Simulation summary

Be2HgZnTe4 (P3m1), (11-20) surface, 10.4 Å film by HSE06 → VBM depth below vacuum 5.50 eV
Ti4IrCo (P4/mmm), Hf substituting for Ti (next to 4 Co, 1 Ir and 9 Ti), 1 in 16 by HSE06 → energy of substitution 0.33 eV
stibnite Sb₂S₃, selenium substituting for sulfur (Se_{S}) (3-fold site), 1 in 24 by r2SCAN+D3(BJ) → energy of substitution 0.19 eV
MAX-phase Ta₂GaC, silver substituting for tantalum (Ag_{Ta}), 1 in 16 by rev-vdW-DF2 (remark: doubtful: it includes the strain energy of another functional's geometry) → energy of substitution 3.14 eV